Calculated properties

bare Ru(0001) versus amorphous Si3N4 with surface densities of 4.3 nm⁻² NH2 and 4.3 nm⁻² NH, initial uptake of bis(ethylcyclopentadienyl)ruthenium after the inhibitor butanoic acid (100 Pa; a layer with a one-molecule gap in each cell wherever it stays), precursor at 10 Pa; transition-state theory on optB88-vdW//r²SCAN+rVV10 (no better than guessing on published processes) (remark: r2SCAN+rVV10 missed its lab check on sticking probabilities; first steps on ideal surfaces, not a film's selectivity; one patch of a glass that a learned potential made; the slab has a lower form; this approach missed its lab check on selectivity; uptake on Ru(0001) is rough; uptake on Si3N4 may be too high); log10(R_Ru(0001)/R_Si3N4) for uptake at 150 °C 15.8